Simulation summary

Crystal; Case; Method; Remark; Charge state with minimum formation energy at the Al0.25Ga0.75N VBM [e]; Equilibrium charge state with EF at the conduction band edge of Al0.25Ga0.75N [e]
an N vacancy near the interface of Si3N4 on the polar faces of Al0.25Ga0.75N; 3.9 Å into the Al0.25Ga0.75N from interface 1, the metal face, (0001), of Al0.25Ga0.75N against Si3N4; r²SCAN; "one site in one model; shallow levels aren't counted"; 3; -1
near-interface H_i at the Al0.25Ga0.75N(0001)/Al2O3 interface; 5.0 Å into the Al0.25Ga0.75N from interface 2, the N face, (000-1), of Al0.25Ga0.75N against Al2O3, bonded to 1 N at charge +1, bonded to 2 Al + 1 Ga at charge -1; HSE; "one site in one model; shallow levels aren't counted"; 1; -1
N_O near the SiO2/Al0.25Ga0.75N polar-face interfaces; 1.1 Å inside a-SiO2, from interface 1, the metal face (0001) of Al0.25Ga0.75N against SiO2, site with 1 Al + 1 Si neighbours; TASK; "one site in one model; shallow levels aren't counted"; 2; -1